borophosphosilicate glass (Si₂₈B₆P₄O₇₅, B:P:Si = 3:2:14), reaction Si-O + H2 → Si-H + H-O of one molecule with one Si-O bond, local geometry of one site picked for a low-energy final state: 1.62 Å bond from the attacked Si (4 O ligands) to the leaving O (bound to 1 B and 1 Si, 121° apart) / r2SCAN+rVV10 (remark: the glass is a bond-switching model; other bonds change too; includes a lasting rearrangement of the glass) / zero-point correction to the energy of the molecule beside the bond before it reacts (relative to the free gas and the empty glass) 0.04 eV / zero-point correction to the transition-state energy (relative to the free gas and the empty glass) 0.11 eV / zero-point correction to the reaction energy (from the free gas and the empty glass) 0.26 eV
Si₃₀C₁₀O₅₅H₃₀ model of organosilicate glass (SiCOH) with a methyl-to-silicon ratio of 1:3, reaction Si-CH3 + H2O → Si-OH + CH4 of one molecule with one Si-CH3 bond, at one 1.83 Å bond picked as typical, with the attacked Si bonded to O at 1.61, O at 1.63, O at 1.65 and C at 1.83 Å, and the leaving C to 3 H and 1 Si at angles of 110°, 111° and 112° to the bond / r2SCAN+rVV10 (remark: the glass is a bond-switching model) / zero-point correction to the energy of the molecule beside the bond before it reacts (relative to the free gas and the empty glass) 0.06 eV / zero-point correction to the transition-state energy (relative to the free gas and the empty glass) -0.03 eV / zero-point correction to the reaction energy (from the free gas and the empty glass, with the by-product removed to the gas) 0.01 eV
SiBCN (amorphous, 8 at% H, model formula Si₂₈B₂₄N₅₄C₈H₁₀), reaction Si-N + H2O → Si-OH + H-N of one molecule with one Si-N bond, one bond chosen for a low-lying TS, d(Si–N) = 1.84 Å, ∠Si–N–Si = 108° and 129° from this bond, 4 N on the attacked Si, 3 Si on the leaving N / r2SCAN+rVV10 (remark: the glass is a bond-switching model; this glass's gap and easiest reactions may be those of defects) / zero-point correction to the energy of the molecule beside the bond before it reacts (relative to the free gas and the empty glass) 0.09 eV / zero-point correction to the transition-state energy (relative to the free gas and the empty glass) 0.06 eV / zero-point correction to the reaction energy (from the free gas and the empty glass) 0.14 eV
hydrogen-free a-SiOC containing 9 at.% carbon (Si₄₂C₁₀O₆₄ cell), reaction Si-C + H2 → Si-H + H-C of one molecule with one Si-C bond, for a representative 1.89 Å bond between the Si under attack (bound to 3 O, 1 C) and the leaving-group C (bound to 4 Si, at 107°, 114° and 117° to the bond) / r2SCAN+rVV10 (remark: the glass is a bond-switching model) / zero-point correction to the energy of the molecule beside the bond before it reacts (relative to the free gas and the empty glass) 0.03 eV / zero-point correction to the reaction energy (from the free gas and the empty glass) 0.30 eV
amorphous SiO2, reaction Si-O + HBr → Si-Br + H-O of one molecule with one Si-O bond, at one 1.61 Å bond picked as typical, with the attacked Si bonded to 4 O, and the leaving O to 2 Si at an angle of 158° to the bond / r2SCAN+rVV10 (remark: a learned potential made the glass) / zero-point correction to the energy of the molecule beside the bond before it reacts (relative to the free gas and the empty glass) 0.05 eV / zero-point correction to the reaction energy (from the free gas and the empty glass) 0.14 eV
amorphous CaMgSi2O6, reaction Mg-O + H2O → Mg-OH + H-O of one molecule with one Mg-O bond, at one 1.97 Å bond picked as typical, with the attacked Mg bonded to 6 O, and the leaving O to 1 Si, 1 Mg and 1 Ca at angles of 101° and 129° to the bond / r2SCAN+rVV10 (remark: a learned potential made the glass; other bonds change too) / zero-point correction to the energy of the molecule beside the bond before it reacts (relative to the free gas and the empty glass) 0.12 eV
Si₄₀C₄₄H₆₀ model of a-SiC:H at 42 at% H, reaction Si-H + HCl → Si-Cl + H2 of one molecule with one Si-H bond, one typical 1.48 Å bond, first coordination shell of the target Si: 1 × H at 1.48 Å and 3 × C at 1.92, 1.93, 2.03 Å, leaving H 1-fold coordinated by Si / r2SCAN+rVV10 (remark: the glass is a bond-switching model) / zero-point correction to the energy of the molecule beside the bond before it reacts (relative to the free gas and the empty glass) 0.06 eV / zero-point correction to the transition-state energy (relative to the free gas and the empty glass) 0.00 eV / zero-point correction to the reaction energy (from the free gas and the empty glass, with the by-product removed to the gas) -0.10 eV
Zn₂SiO₄ in the amorphous state, reaction Si-O + H2O → Si-OH + H-O of one molecule with one Si-O bond, local environment of one typical 1.65 Å bond: 4 O around the attacked Si, 1 Si and 2 Zn around the leaving O, whose remaining bonds make 117° and 134° with that bond / r2SCAN+rVV10 (remark: a learned potential made the glass; other bonds change too) / zero-point correction to the energy of the molecule beside the bond before it reacts (relative to the free gas and the empty glass) 0.10 eV / zero-point correction to the reaction energy (from the free gas and the empty glass) 0.10 eV
carbon-doped oxide (SiCOH) with two CH3 for every three Si (amorphous Si₂₇C₁₈O₄₅H₅₄ model), reaction Si-O + NH3 → Si-NH2 + H-O of one molecule with one Si-O bond, one representative site, d(Si–O) = 1.61 Å, ∠Si–O–Si = 145°, attacked Si bound to 4 O, leaving O to 2 Si / r2SCAN+rVV10 (remark: the glass is a bond-switching model) / zero-point correction to the energy of the molecule beside the bond before it reacts (relative to the free gas and the empty glass) 0.05 eV / zero-point correction to the transition-state energy (relative to the free gas and the empty glass) 0.00 eV / zero-point correction to the reaction energy (from the free gas and the empty glass) 0.08 eV
Ta₂O₅ in the amorphous state, reaction Ta-O + H2O → Ta-OH + H-O of one molecule with one Ta-O bond, attack on the Ta of an TaO5 unit at one 1.85 Å bond chosen for a low saddle point, leaving O shared by 2 Ta with a bridging angle of 134° / r2SCAN+rVV10 (remark: a learned potential made the glass; other bonds change too) / zero-point correction to the energy of the molecule beside the bond before it reacts (relative to the free gas and the empty glass) 0.11 eV
organosilicate glass (SiCOH) with CH2 as a quarter of its bridges (modelled as Si32C16O48H32), reaction Si-C + NH3 → Si-NH2 + H-C of one molecule with one Si-C bond, at one 1.87 Å bond picked as typical, with the attacked Si bonded to 2 O and 2 C, and the leaving C to 2 H and 2 Si at angles of 109°, 110° and 111° to the bond / r2SCAN+rVV10 (remark: the glass is a bond-switching model) / zero-point correction to the energy of the molecule beside the bond before it reacts (relative to the free gas and the empty glass) 0.03 eV / zero-point correction to the transition-state energy (relative to the free gas and the empty glass) -0.05 eV / zero-point correction to the reaction energy (from the free gas and the empty glass) 0.09 eV
hydrogenated amorphous silicon carbonitride (SiCN:H) with 39% H (modelled as Si36N22C28H54), reaction Si-N + H2S → Si-SH + H-N of one molecule with one Si-N bond, at one 1.73 Å bond picked as typical, with the attacked Si bonded to 2 N and 2 C, and the leaving N to 1 H and 2 Si at angles of 121° and 123° to the bond / r2SCAN+rVV10 (remark: the glass is a bond-switching model) / zero-point correction to the energy of the molecule beside the bond before it reacts (relative to the free gas and the empty glass) 0.09 eV
methyl-terminated OSG (SiCOH) with Me/Si = 1.0 (Si₂₂C₂₂O₃₃H₆₆ cell), reaction Si-CH3 + HCl → Si-Cl + CH4 of one molecule with one Si-CH3 bond, for one 1.85 Å Si–C bond selected for low product energy, attacked Si coordinated by 2 O and 2 C, leaving C by 3 H and 1 Si, at 110°, 111° and 112° to the breaking bond / r2SCAN+rVV10 (remark: the glass is a bond-switching model) / zero-point correction to the energy of the molecule beside the bond before it reacts (relative to the free gas and the empty glass) 0.06 eV / zero-point correction to the transition-state energy (relative to the free gas and the empty glass) 0.06 eV / zero-point correction to the reaction energy (from the free gas and the empty glass, with the by-product removed to the gas) 0.08 eV
amorphous SiO2 with one OH group to six Si (modelled as Si36O75H6), reaction Si-O + H2O → Si-OH + H-O of one molecule with one Si-O bond, at one 1.64 Å bond picked for a low transition state, with the attacked Si bonded to 4 O, and the leaving O to 2 Si at an angle of 120° to the bond / r2SCAN+rVV10 (remark: the glass is a bond-switching model) / zero-point correction to the energy of the molecule beside the bond before it reacts (relative to the free gas and the empty glass) 0.08 eV / zero-point correction to the transition-state energy (relative to the free gas and the empty glass) 0.00 eV / zero-point correction to the reaction energy (from the free gas and the empty glass) 0.11 eV
Si₂N₂O in the amorphous state, reaction Si-N + H2O → Si-OH + H-N of one molecule with one Si-N bond, one bond chosen for a low-lying TS, d(Si–N) = 1.88 Å, ∠Si–N–Si = 89° and 156° from this bond, 4 N on the attacked Si, 3 Si on the leaving N / r2SCAN+rVV10 (remark: a learned potential made the glass) / zero-point correction to the energy of the molecule beside the bond before it reacts (relative to the free gas and the empty glass) 0.08 eV / zero-point correction to the reaction energy (from the free gas and the empty glass) 0.17 eV
amorphous Sc2O3, reaction Sc-O + H2O → Sc-OH + H-O of one molecule with one Sc-O bond, at one 2.14 Å bond picked as typical, with the attacked Sc bonded to 6 O, and the leaving O to 4 Sc at angles of 97°, 98° and 118° to the bond / r2SCAN+rVV10 (remark: a learned potential made the glass; other bonds change too) / zero-point correction to the energy of the molecule beside the bond before it reacts (relative to the free gas and the empty glass) 0.11 eV
SiOCN (amorphous, 11 at% H, model formula Si₄₀O₄₀N₁₈C₁₀H₁₄), reaction Si-O + NH3 → Si-NH2 + H-O of one molecule with one Si-O bond, one site selected for a low-lying transition state and product, d(Si–O) = 1.65 Å, ∠Si–O–Si = 134°, attacked Si with 2 O and 2 N neighbors, leaving O with 2 Si / r2SCAN+rVV10 (remark: the glass is a bond-switching model) / zero-point correction to the energy of the molecule beside the bond before it reacts (relative to the free gas and the empty glass) 0.05 eV / zero-point correction to the transition-state energy (relative to the free gas and the empty glass) 0.09 eV / zero-point correction to the reaction energy (from the free gas and the empty glass) 0.06 eV
amorphous Si₄₄O₆₆ cell representing SiOₓ at x = 1.5, reaction Si-Si + HF → Si-F + H-Si of one molecule with one Si-Si bond, at one 2.37 Å bond picked for a low product, with the attacked Si bonded to 3 O and 1 Si, and the leaving Si to 2 O and 2 Si at angles of 99°, 109° and 117° to the bond / r2SCAN+rVV10 (remark: the glass is a bond-switching model) / zero-point correction to the energy of the molecule beside the bond before it reacts (relative to the free gas and the empty glass) 0.08 eV / zero-point correction to the reaction energy (from the free gas and the empty glass) 0.06 eV
7 at.% F-doped silica glass (SiOF) modeled as Si₃₆F₈O₆₈, reaction Si-F + H2O → Si-OH + HF of one molecule with one Si-F bond, attack at Si bearing 1 F and 3 O, leaving F attached to 1 Si, at one 1.58 Å bond selected for a low-energy product / r2SCAN+rVV10 (remark: the glass is a bond-switching model) / zero-point correction to the energy of the molecule beside the bond before it reacts (relative to the free gas and the empty glass) 0.05 eV / zero-point correction to the transition-state energy (relative to the free gas and the empty glass) 0.01 eV / zero-point correction to the reaction energy (from the free gas and the empty glass, with the by-product removed to the gas) -0.02 eV
Hf₂Si₂O₅N₂ in the amorphous state, reaction Si-N + H2O → Si-OH + H-N of one molecule with one Si-N bond, one representative bond, length 1.7 Å, reacting Si center with 2 O and 2 N neighbors, departing N with 3 Si at 122° and 123° relative to the bond / r2SCAN+rVV10 (remark: a learned potential made the glass; other bonds change too) / zero-point correction to the energy of the molecule beside the bond before it reacts (relative to the free gas and the empty glass) 0.09 eV
amorphous phosphosilicate with a 1:8 phosphorus-to-silicon atom ratio (represented by Si₃₂P₄O₇₄), reaction Si-O + H2O → Si-OH + H-O of one molecule with one Si-O bond, one representative site, d(Si–O) = 1.62 Å, ∠Si–O–Si = 137°, attacked Si bound to 4 O, leaving O to 2 Si / r2SCAN+rVV10 (remark: the glass is a bond-switching model; includes a lasting rearrangement of the glass) / zero-point correction to the energy of the molecule beside the bond before it reacts (relative to the free gas and the empty glass) 0.11 eV / zero-point correction to the transition-state energy (relative to the free gas and the empty glass) -0.01 eV / zero-point correction to the reaction energy (from the free gas and the empty glass) 0.11 eV
HfSiO₄ in the amorphous state, reaction Hf-O + H2O → Hf-OH + H-O of one molecule with one Hf-O bond, attack at the Hf of one HfO6 unit, 2.07 Å bond taken as typical, leaving O shared by 3 Hf at 98° and 138° to this bond / r2SCAN+rVV10 (remark: a learned potential made the glass; other bonds change too) / zero-point correction to the energy of the molecule beside the bond before it reacts (relative to the free gas and the empty glass) 0.12 eV
amorphous MgAl2O4, reaction Mg-O + H2O → Mg-OH + H-O of one molecule with one Mg-O bond, at one 2.27 Å bond picked for a low transition state, with the attacked Mg bonded to 5 O, and the leaving O to 2 Al and 2 Mg at angles of 86°, 89° and 127° to the bond / r2SCAN+rVV10 (remark: a learned potential made the glass; other bonds change too) / zero-point correction to the energy of the molecule beside the bond before it reacts (relative to the free gas and the empty glass) 0.11 eV / zero-point correction to the reaction energy (from the free gas and the empty glass) 0.14 eV
SrTiO₃ in the amorphous state, reaction Ti-O + H2O → Ti-OH + H-O of one molecule with one Ti-O bond, at one 1.76 Å bond of the attacked TiO5 unit, selected for low transition-state energy, the leaving O bound to 1 Ti and 2 Sr at 96° and 141° from the bond / r2SCAN+rVV10 (remark: a learned potential made the glass; other bonds change too) / zero-point correction to the energy of the molecule beside the bond before it reacts (relative to the free gas and the empty glass) 0.10 eV
amorphous GeSe2, reaction Se-Se + HF → Se-F + H-Se of one molecule with one Se-Se bond, at one 2.31 Å bond picked as typical, with the attacked Se bonded to 1 Se and 1 Ge, and the leaving Se to 1 Se and 1 Ge at an angle of 100° to the bond / r2SCAN+rVV10 (remark: a learned potential made the glass) / zero-point correction to the energy of the molecule beside the bond before it reacts (relative to the free gas and the empty glass) 0.04 eV
amorphous SiN:H network in which H makes up 20% of the atoms (Si₄₄N₆₂H₂₆ cell), reaction Si-N + CH3OH → Si-OCH3 + H-N of one molecule with one Si-N bond, attack at the Si of one SiN4 unit, 1.76 Å bond taken as typical, leaving N shared by 3 Si at 120° and 122° to this bond / r2SCAN+rVV10 (remark: the glass is a bond-switching model; other bonds change too; includes a lasting rearrangement of the glass) / zero-point correction to the energy of the molecule beside the bond before it reacts (relative to the free gas and the empty glass) 0.13 eV
Al₂SiO₅ in the amorphous state, reaction Al-O + HF → Al-F + H-O of one molecule with one Al-O bond, attack at the Al of one AlO4 unit, 1.75 Å bond taken as typical, leaving O shared by 3 Al at 93° and 146° to this bond / r2SCAN+rVV10 (remark: a learned potential made the glass) / zero-point correction to the energy of the molecule beside the bond before it reacts (relative to the free gas and the empty glass) 0.06 eV
borosilicate glass (BSG) with 4 B atoms per 15 Si atoms (Si₃₀B₈O₇₂ cell), reaction Si-O + HF → Si-F + H-O of one molecule with one Si-O bond, attack on the Si of an SiO4 unit at one 1.62 Å bond chosen for a low saddle point, leaving O shared by 2 Si with a bridging angle of 130° / r2SCAN+rVV10 (remark: the glass is a bond-switching model) / zero-point correction to the energy of the molecule beside the bond before it reacts (relative to the free gas and the empty glass) 0.08 eV
ZrO₂ in the amorphous state, reaction Zr-O + H2 → Zr-H + H-O of one molecule with one Zr-O bond, attack at the Zr of one ZrO7 unit, 2.02 Å bond taken as typical, leaving O shared by 3 Zr at 107° and 145° to this bond / r2SCAN+rVV10 (remark: a learned potential made the glass) / zero-point correction to the energy of the molecule beside the bond before it reacts (relative to the free gas and the empty glass) 0.20 eV